Mn4AuZn3 (P4/mmm), uniaxial strain ε = +1% along [100] | LAK | net spin moment: 1.9 Bohr magnetons per atom
CuPt-type InGaAs2, biaxially strained by +1% in the (0001) plane | r2SCAN | lowest optical phonon frequency at Γ (imaginary shown as negative): 52.23 cm-1
HfZr4O10 (R-3m) | PBEsol (remark: without LO-TO splitting) | highest-frequency Γ mode without LO–TO splitting: 634 cm-1
Hg2SSe (P3m1) | PBEsol (remark: doubtful) | ΔE_f: -0.2 eV/atom